Simulation summary

When Sc3InO6 [No. 146] is calculated with GGA-PBE, the conduction-band effective mass is 0.59 m_e.
When Sc3InN4 [No. 65] is calculated with WC, the conduction-band effective mass is 0.28 m_e.
We ran GGA-PBEsol on Ga2Ge2O7 [No. 227] and found that its conduction-band effective mass is 0.16 m_e.
When SnCdS2 [P-6m2] is calculated with vdW-DF2 (remark: doubtful: the gap is so narrow that the bands may be inverted), the conduction-band effective mass is 0.23 m_e.
When Mg4PbSiO8 [No. 216] (under biaxial strain of +2% in the (111) plane) is calculated with GGA-PBEsol, the conduction-band effective mass is 0.23 m_e.
When lanarkite-type Pb2MoO5 (-2% [010] uniaxial strain) is calculated with LAK, the conduction-band effective mass is 1.00 m_e.
When Cu2GaAlO4 [Pnnm] (-4.5% biaxial strain in the (001) plane, other dimensions held) is calculated with TASK, the conduction-band effective mass is 0.71 m_e.
When GaAlAs2 [No. 156] (under biaxial strain of +2.4% in the (0001) plane) is calculated with GGA-PBE, the conduction-band effective mass is 0.04 m_e.
When GeZr2O6 [No. 21] is calculated with GGA-PBEsol, the conduction-band effective mass is 0.77 m_e.
We ran GGA-PBE on NiSnNb2O8 [No. 12] (under biaxial strain of +0.5% in the (001) plane) (remark: doubtful) and found that its conduction-band effective mass is 5.66 m_e.
When Ag2SeBr6 [No. 225] is calculated with SCAN, the conduction-band effective mass is 0.31 m_e.
We ran LAK on SnGeSi2O8 [Cmm2] and found that its conduction-band effective mass is 0.33 m_e.
We ran GFN1-xTB (tight binding) on TiO2-II (under biaxial strain of +1.5% in the (100) plane, other dimensions fixed) (remark: doubtful) and found that its conduction-band effective mass is 4.39 m_e. In the lab, unstrained TiO2 (anatase, I41/amd) shows an electron mass of 1 m_e (single crystal).
When CdMnTi2O6 [No. 146] is calculated with GGA-PBE, the conduction-band effective mass is 2.22 m_e.
We ran rev-vdW-DF2 on In2SeS [P-6m2] (remark: doubtful: the gap is so narrow that the bands may be inverted) and found that its conduction-band effective mass is 0.07 m_e.
We ran LDA+SOC on Ge4SSe2Te [No. 6] (under biaxial strain of +2% in the (001) plane) and found that its conduction-band effective mass is 0.23 m_e.